DFT results

Crystal; Symmetry; System; Theory; Remark; Surface energy σ [J/m^2]
(11-20) Zr3NbC4 surface; R-3m; 8.2 Å slab; PBE; -; 3.08
YTaO4; P21/c; (010) surface, 9.9 Å film; MACE-MPA-0 (machine-learned potential); -; 0.94
(100) In2AlN3 surface; Cmc2_1; 5.1 Å slab; PW91; doubtful: it includes the strain energy of another functional's geometry; 1.56
(11-20) BeZn2S2Se surface; P3m1; 5.6 Å slab; PBEsol; -; 0.46
(010) titanium orthosilicate surface; Cmmm; 9.4 Å slab; vdW-DF-cx; -; 1.61
TiRuNiGa; P4mm; (110) surface, 8.7 Å film; PBEsol; -; 1.81
(100) tin(IV) oxide surface; I4/m; 16.2 Å slab; PBE; -; 0.77
tiemannite (mercury(II) selenide); -; (110) face, 19.9 Å slab; PBE+D3(BJ); doubtful: it includes the strain energy of another functional's geometry; 0.35